With ωB97M-V//ωB97X-D3(BJ), we obtain for the gas-phase dissociation GeEt2⁺ → GeEt⁺ + C2H5 (remark: not checked against measurements) a dissociation energy at 0 K of 1.71 eV.
Calculations on an O atom (bonded to 1 In, 1 Ga and 1 Zn; 3.26 Å from the defect) at interstitial H (charge -1; as a hydroxyl; nearest metals Ga at 2.4 Å, Zn at 2.6 Å, In at 2.7 Å, In at 2.7 Å and Zn at 3.0 Å) in amorphous phase of In-Ga-Zn-O with 1:3:6 cation stoichiometry with LAK on r2SCAN geometries (remark: such values missed their lab check; a learned potential made the glass; metals trap two of the electrons, and in HSE06 such forms are almost never as stable as charge +1) yield a ¹⁷O NMR quadrupolar coupling parameter C_Q of 4.52 MHz.
Calculations on one Na atom on suspended single-layer h-BN with a 21.8° tilt GB made of 5-7 rings, N-N bonded with RPBE on r2SCAN+rVV10 geometries (remark: the same calculation in r2SCAN+rVV10 missed its lab check) yield an adsorption energy at the most stable site, relative to the isolated atom (positive = bound) of -0.03 eV, a transition-state energy relative to the isolated atom, for passage through the sheet of 5.16 eV, an energy of the lowest-energy site referenced to the adatom on the pristine sheet of 0.01 eV and an energy relative to an adatom on the pristine sheet at the transition state for passing through of 5.14 eV.
Calculations on the Σ83 (735)[11-2] symmetric tilt grain boundary in fluorite NiSi2 with RPBE (remark: not checked against measurements) yield a σ_GB (grain boundary energy) of 0.827 J m-2.
With r2SCAN ΔSCF on r2SCAN+rVV10 geometries, we obtain for a Si atom (in H9NSi3; bonded to 3 H and N) of reacted trisilylamine (rearranged) on bare TiN(100) (coverage 0.86 per nm²) (remark: its lab check passed, but had no case like this; other products may be lower) a Si 2p3/2 binding energy (referenced to the Fermi level, calibrated to one measured line) of 101.92 eV.
With r2SCAN+rVV10, we obtain for AlMe3 adsorbed on AlN(10-10), with one F on each top Al and one H on each top N (coverage 1.08 per nm², intact) a deformation energy of the surface of 0.09 eV, a distortion energy of the adsorbate, E_dist,ads of 0.20 eV, an adsorbate-slab interaction energy, excluding deformation energies of -1.25 eV and a nonlocal dispersion contribution to the adsorption energy of -0.35 eV.
Calculations on F⁺ elimination from HfF(OH)₃⁺ in vacuum to yield Hf(OH)₃ with ωB97M-V//ωB97X-D3(BJ) (remark: not checked against measurements) yield a dissociation energy at 0 K of 13.44 eV.
With ωB97X-D3(BJ), we obtain for the gas-phase oxidative addition Rh(C2H4)2(acac) + SiH4 → RhH(C2H4)2(SiH3)(acac) (acac: acetylacetonate) a Hirshfeld stockholder charge of the first reactant's rhodium atom of 0.36 e, a reacting Si-H bond distance in reactant 2 of 1.48 Å, a Si–H Mayer bond order in the second reactant (reacting bond) of 0.96 and a Hirshfeld partial charge on the Si atom of the second reactant of 0.29 e.
Calculations on Ni(PF₃) adsorbed at the Ni-terminated (100) face of δ-Ni₂Si, with axes b < a < c with r2SCAN+rVV10//rev-vdW-DF2 (remark: the same calculation in rev-vdW-DF2 missed its lab check) yield a formation energy referenced to solid Ni and gas-phase HF, PH₃ and H₂ of -3.18 eV.
Calculations on the reaction Ir(MeCp)(chd)(g) + 63/2 O3(g) → Ir(s) + 12 CO2(g) + 63/2 O2(g) + 15/2 H2O(g) (chd: 1,3-cyclohexadiene) with r2SCAN+rVV10//rev-vdW-DF2 (remark: this method missed its lab check, putting depositions too far uphill) yield an E_elec(products) − E_elec(reactants) of -122.40 eV, a free energy of reaction, ΔG_r, at 200 °C and a partial pressure of 1 bar for each gas of -134.72 eV, a free energy of reaction, ΔG_r, at 300 °C and a partial pressure of 1 bar for each gas of -137.41 eV and a free energy of reaction, ΔG_r, at 400 °C and a partial pressure of 1 bar for each gas of -140.03 eV.
With LDA, we obtain for Ca-substituted perovskite BaZrO₃ (4 Ca on Ba sites per 8 formula units) (one quasi-random cell, stress-free, space group Pm, pseudocubic axes a ≤ b ≤ c, single domain at 0 K and fixed strain) (remark: not checked against measurements; the perovskite cell's tilts and polarity may come from its cation order; the cell is polar, so this may be a frozen ferroelectric's response) a dielectric constant along b between fields of ±1 MV/cm of 44.7, a field-induced polarization at 1 MV/cm along the b axis, for the stiffer field polarity of 3.78 μC cm⁻², an energy-storage density W at E = 1 MV/cm (E ∥ b, stiffer polarity) of 1.90 J/cm³, an induced polarization ΔP at E = 1 MV/cm in the more polarizable sense of b of 3.95 μC cm⁻² and an energy storage density at 1 MV/cm along b, in the softer direction of 2.01 J/cm³.
Calculations on the reaction Si-H + H2O → Si-OH + H2 of one molecule with one Si-H bond in hydrogenated amorphous silicon nitride (SiN:H) with 20% H (modelled as Si44N62H26) (at one 1.49 Å bond picked for a low transition state, with the attacked Si bonded to 1 H and 3 N, and the leaving H to 1 Si, in the product) with r2SCAN+rVV10 (remark: the glass is a bond-switching model) yield an atoms-in-molecules (AIM) charge on the Si undergoing attack of 3.13 e and a Bader charge q of the O from the incoming molecule of -1.48 e.
Calculations on an O atom (bonded to 2 In and 1 Ga at 1.82 to 2.11 Å) in amorphous In-Ga mixed oxide with a molar In-to-Ga ratio of 1:1 (defect-free, quenched sample 3) with LAK on r2SCAN geometries (remark: such values missed their lab check; a learned potential made the glass) yield a ¹⁷O NMR quadrupolar coupling parameter C_Q of 5.37 MHz.
Calculations on the gas-phase reaction MoCp(allyl)(CO)2 + H2 → Mo(allyl)H(CO)2 + CpH with CCSD(T)//PBE0-D3(BJ) (remark: not checked against measurements; the saddle lies below the separated products; oxidative addition wasn't searched) yield an enthalpy of activation at 298 K (one step, relative to separated reactants) of 245.7 kJ mol⁻¹.
Calculations on a Ga dopant on a Ni site in nickel monoaluminide (Pm-3m, #221) with RPBE + defect scattering theory (remark: not checked against measurements) yield a Δρ_0/c in the dilute limit of 2.45 μΩ cm per at.%.
Calculations on an O atom (bonded to 3 In; 3.27 Å from the defect) at an O vacancy holding one H (charge -1; as H on metal; the missing O was bonded to 3 In and 1 Zn; nearest metals In at 1.7 Å, In at 2.1 Å, In at 2.5 Å, In at 2.7 Å and Zn at 3.7 Å) in amorphous In-Ga-Zn oxide (In:Ga:Zn = 3:1:2) with HSE06 on r2SCAN geometries (remark: such values missed their lab check; a learned potential made the glass; it may ionize in a larger cell; metals trap two of the electrons, and in HSE06 such forms are almost never as stable as charge +1) yield a ¹⁷O NMR quadrupolar coupling parameter C_Q of 4.50 MHz.
Calculations on the gas-phase reaction SiMe3(NC4H8) + NH3 → SiMe3(NH2) + pyrrolidine (NC4H8: pyrrolidino) with ωB97M(2)//PBE0-D3(BJ) (remark: not checked against measurements; the barrier from the reactants' complex may be much higher) yield an enthalpy of activation at 298 K (one step, relative to separated reactants) of 133.5 kJ mol⁻¹.
With CCSD(T)//ωB97X-D3(BJ), we obtain for the SiCl₂⁺ + PH₃ + 2e⁻ channel in electron ionization of gas-phase SiCl₂(PH₃) (remark: not checked against measurements) a thermochemical reaction threshold ΔE(0 K) of 9.89 eV.
With HSE06 (partly with r2SCAN force constants) + T-matrix and Boltzmann transport, we obtain for interstitial H in cubic indium oxide (charge +1, no free-carrier scattering, 1e20 defects/cm³) (remark: the same calculation in r2SCAN missed its lab check on dopants that give free carriers; the defect's scattering is probably a little low) an average phonon-defect scattering rate at 0.5 THz of 0.0091 ns⁻¹, an average phonon-defect scattering rate at 1 THz of 0.16 ns⁻¹, an average phonon-defect scattering rate at 1.5 THz of 0.89 ns⁻¹, an average phonon-defect scattering rate at 2 THz of 3.5 ns⁻¹, an average phonon-defect scattering rate at 3 THz of 20 ns⁻¹ and an average phonon-defect scattering rate at 4 THz of 27 ns⁻¹.
With RPBE//rev-vdW-DF2, we obtain for the reaction cyclo[CCHCHCHCHCH]* → CHCHCHCHCHC* on Al-terminated γ-TiAl(110) (remark: not checked against measurements) a Δ_rE for separately adsorbed species of 0.43 eV.
Calculations on a Ta dopant on a Ti site in tetragonal lead titanate with HSE06 (remark: this method missed its lab check on levels) yield an E_ZPL (hole capture, initial charge 0) of 2.76 eV, a relaxation energy for hole capture in charge state 0 of 0.84 eV, an average phonon energy for hole capture in charge state 0 of 78 meV, a lower bound to the Huang-Rhys S factor for hole capture at a centre in charge state 0 of 10.8, a classical NMP hole-capture barrier (initial charge state 0) of 1.10 eV and a vertical emission energy for radiative hole capture by the 0 state of 1.92 eV.
With HISS, we obtain for a Pd dopant on a Ga site in gallium nitride (net spin 3 μB at charge 0 and 2 μB at charge -1) (remark: such barriers missed their lab check, and real ones can be far lower) a Marcus activation energy for electron capture by the defect in charge state 0 of 0.86 eV, a classical hole-capture energy barrier from the crossing of the configuration-coordinate curves, initial charge -1 of 1.78 eV and an E_b (Marcus), hole capture, q = -1 of 1.36 eV.
Calculations on the aqueous conversion of [HfCl3(OH)(H2O)2] (octahedral, singlet) to [HfCl3(OH)(H2O)3] (pentagonal bipyramidal, singlet) (balanced by liquid water) with PBE0-D3(BJ)/SMD//B3LYP-D4 with no outer waters (remark: not checked against measurements) yield a standard ΔG at 25 °C of 19.3 kJ mol⁻¹.
With r²SCAN, we obtain for an O atom (bonded to 2 In and 1 Ga; 3.61 Å from the defect) at an O vacancy (charge 0; the missing O was bonded to 3 In; nearest metals In at 1.7 Å, In at 1.8 Å, In at 2.1 Å, Zn at 3.1 Å and In at 3.2 Å) in am-InGaZnO₄ (remark: not checked against measurements; a learned potential made the glass; with the core hole its sign may differ) an O 1s XPS binding energy shift (initial-state approximation) referenced to the mean of all O sites in the defect-free film of 0.42 eV and an initial-state O 1s core-level binding energy shift relative to the same atom in the defect-free structure of 0.23 eV.